Crystal  System  Theory  Remark  Harmonic frequency [cm⁻¹]  Harmonic freq. (deuterated, H → D) [cm⁻¹]
alpha-cristobalite SiO2 (101) surface carrying 4.9 × 10¹⁴ single silanols/cm²  band of the Si-O stretch of OH bonded to Hf and Si (one mode per cell) at the reacting site after the step Hf-O-H* + HfCl4 → Hf-O-HfCl3* + HCl (earlier: HfCl4 binds at O-H and loses Cl as HCl, then H2O replaces the grafted group's Cl with OH, releasing HCl (three times)), 1.6 nm² supercell  r2SCAN+rVV10  such values missed their lab check in r2SCAN+rVV10; the product may have lower forms; less sure, as it couples to atoms that were held  819  792